First-principles data

DFT-r2SCAN gives ScTa5 (No. 189) a lowest optical-branch frequency at the BZ center (negative for an imaginary mode) of -32.01 cm⁻¹. DFT-r2SCAN gives Mg2Cu3P (R-3m) a lowest optical-branch frequency at the BZ center (negative for an imaginary mode) of 109.6 cm⁻¹. HSEsol predicts that Hf2PdSi2 (Immm) (at 1.5 GPa) has a lowest optical-branch frequency at the BZ center (negative for an imaginary mode) of 125.2 cm⁻¹. SevenNet-l3i5 (machine-learned potential) gives Sc2PbSnO6 (R3) a lowest optical-branch frequency at the BZ center (negative for an imaginary mode) of 76.79 cm⁻¹. DFT (LDA) predicts that K2Na2SeTe (No. 99) has a lowest optical-branch frequency at the BZ center (negative for an imaginary mode) of 70.44 cm⁻¹. PET-OMat-S (machine-learned potential) gives Na2ThAs2 (No. 164) (under biaxial strain of +2.4% in the (11-20) plane, other dimensions fixed) a lowest optical-branch frequency at the BZ center (negative for an imaginary mode) of 89.51 cm⁻¹. PET-MAD-S 1.6 (machine-learned potential) gives Ga4NAs3 (No. 25) a lowest optical-branch frequency at the BZ center (negative for an imaginary mode) of 75.85 cm⁻¹. GFN1-xTB (tight binding) gives Ga2AlP2As (P-3m1) a lowest optical-branch frequency at the BZ center (negative for an imaginary mode) of 62.12 cm⁻¹.